Calculated properties

compound	symmetry	case	method	remark	result
wz-GaN with a cation-site Er concentration of 25%	-	cell and ions relaxed to zero stress, single Ga36Er12N48 SQS cell	DFT (r2SCAN)	not checked against measurements	stiffened longitudinal acoustic velocity along c 6.21 km s⁻¹
Re on Ta's site in amorphous TaN	-	mean over sites	RPBE on r2SCAN geometries	not checked against measurements; a learned potential made the glass	energy of substitution with Re and Ta chemical potentials taken from the bulk elements 2.31 eV
t-ZrO2 (001) slab in vacuum (P42/nmc, 6 cation layers)	-	indexing cell 3.6 Å × 3.6 Å × 5.2 Å, NH3 uptake of 1 per 26 Å² per side	r2SCAN+rVV10	not checked against measurements; the film left that phase as it relaxed, and what it became depends on the search; sensitive to the arrangement of H	mean length of the bonds from μ_2-NH2 to cations on the lower-vacuum-level face 2.26 Å; average Bader charge q(NH2) at sites with 2 nearest-neighbour cations on the face of lower vacuum level -0.57 e; average bond length d_avg of O coordinated to 2 metal atoms at the surface with lower E_vac 2.02 Å; average Bader charge of O bonded to 2 cations at the surface with the lower vacuum level -1.28 e; average bond length d_avg of O coordinated to 3 metal atoms at the surface with lower E_vac 2.15 Å; average Bader charge of O bonded to 3 cations at the surface with the lower vacuum level -1.35 e
TaN	No. 187	Mo_Ta defect, chemical potentials bounded by the elemental phases or spontaneous vacancy formation, competing compounds not considered	RPBE on r2SCAN geometries	not checked against measurements	dissolution energy of Mo from bulk Mo (Ta-rich) 1.38 eV; dissolution energy of Mo from bulk Mo (N-rich) -0.51 eV
bond scission in adsorbed SiHBr2 yielding SiBr2* + H* on the Si/Ti-terminated (131) plane of the C54 polymorph of TiSi2 (Miller indices for a < b < c)	-	-	harmonic transition-state theory on optB88-vdW//rev-vdW-DF2	the same calculation in rev-vdW-DF2 missed its lab check on barriers; a reactant or product has no intact minimum	log10(k1/s⁻¹), forward step, T = 200 °C 4.9; log10(k1/s⁻¹), forward step, T = 300 °C 6.3; log10(k1/s⁻¹), forward step, T = 400 °C 7.3
reaction Ru(C6H6)(chd)* + O* → Ru(cyclo[CCHCHCHCHCH])(chd)* + OH* on Ru(0001) precovered with 5.0 O per nm²	-	1.59 nm² cell, chd: 1,3-cyclohexadiene	optB88-vdW//rev-vdW-DF2	the same calculation in rev-vdW-DF2 missed its lab check on clean surfaces' barriers; the barrier may be too high, as the path starts above the reactants' lowest state; a lower path, on which other bonds change too, may exist; the clean surface's cell may differ in width	ΔETS relative to the clean surface (gas-phase reference for both) 0.83 eV
Mn substituting for Si at the (110) twin boundary in MnP-type NiSi	-	one solute atom per 0.68 nm²	DFT (r2SCAN)	not checked against measurements; the fracture surfaces are metastable	solute-induced change in the work of separation per solute atom in the Rice-Wang model, solute staying where cleavage leaves it (negative = embrittling) 0.23 eV; change in work of separation per unit area (solute left in its as-cleaved position) 0.05 J/m²; free surface segregation energy E_seg (bulk NiSi substitutional reference, solute not moved from its as-cleaved site, exothermic negative) -0.48 eV
2-atom Ta cluster on the bare TiN(100) surface	-	lowest-lying isomer found, unreacted with the support	r2SCAN+rVV10	this method missed its lab check; the program warned about an electronic state	cluster binding energy per atom vs. separated adatoms on the surface (positive = bound) 1.25 eV; binding energy of one atom to the rest of the adsorbed cluster, relative to an isolated adatom (positive if bound) 2.49 eV; formation energy per atom with respect to bulk metal 2.88 eV; per-atom atomization energy of the supported cluster, to free atoms and the bare surface 5.42 eV
clean W(110) surface	-	N,N-dimethylaniline adsorbed, cell footprint 1.13 nm²	RPBE//r2SCAN+rVV10	not checked against measurements	adsorption energy for molecular (undissociated) adsorption, negative if favorable -1.00 eV
SiF3N(CH3)2 on the mixed cobalt/silicon-terminated CoSi (100) surface	-	-	detailed balance with unit sticking on r2SCAN+rVV10//rev-vdW-DF2	the same calculation in rev-vdW-DF2 missed its lab check on binding energies; the slab's lower magnetic state isn't used	common logarithm of the desorption rate coefficient k_des in s⁻¹ at 200 °C 7.4; common logarithm of the desorption rate coefficient k_des in s⁻¹ at 300 °C 9.3; common logarithm of the desorption rate coefficient k_des in s⁻¹ at 400 °C 10.5
ferroelectric NbLiO3	-	Cl_i defect	G0W0@r2SCAN + r2SCAN relaxation energies	a lower state may be missing; the guest may have taken a host atom's site; the host's gap is unsure; not converged with the cell's size; not checked against measurements	(+3/+1) thermodynamic transition level above the valence band edge 2.05 eV
OH-terminated α-cristobalite SiO2(101) with 4.9 single Si-OH groups per nm²	-	band of the bend of OH bonded to Si (mixed with the Si-O stretch of OH bonded to Si; the lower in wavenumber of 2 such; 3 modes per cell) at the reacting site before the step O-H* + Si(nPr)Cl3 → O-Si(nPr)Cl2* + HCl, cell covering 1.6 square nanometres	r2SCAN+rVV10	not checked against measurements	infrared intensity I⊥ (per cell, field perpendicular to the surface plane) 230 km/mol
bixbyite In2O3	No. 206	Ta_In defect, 24d Wyckoff site with 6 oxygen neighbors, average site–O distance 2.19 Å	DD-RSH-CAM	a further charge may be stable	highest stable defect charge state 2 e; lowest stable charge state 0.00 e
Ag	Fm-3m	slip by 1/2[1-10] on (110)	DFT (r2SCAN)	-	length of the slip vector, b 2.903 Å
Gd:ZrO2 in the antipolar Pbca phase, 6.25 cation% Gd, with compensating V_O on 1.56% of O sites	-	Zr30Gd2O63 SQS supercell, one configuration, matched to the polar phase's (001) plane at +3% biaxial strain, own lowest-energy orientation	HSE06 on r2SCAN+rVV10 geometries	not checked against measurements	ΔE relative to the polar Pca2_1 film -9.6 meV per formula unit
rutile TiO2 with 2 Ga for Ti and 1 O vacancy in 8 formula units	-	lowest arrangement found, (110) film at +2% biaxial strain, space group P1, the ideal rutile cell's axes a ≤ b, single domain at 0 K and fixed strain	DFT (LDA)	the same calculation in r2SCAN+rVV10 missed its lab check; for one orientation of the dopants; the cell is polar, so this may be a frozen ferroelectric's response; r2SCAN+rVV10 missed a lab check of how strain shifts anatase's soft mode; undoped rutile TiO2 comes out much too soft	induced OOP polarization at 1 MV/cm (dielectrically softer sense) 4.43 μC/cm2; energy-storage density W at 1 MV/cm normal to the film in the softer sense 2.19 J/cm³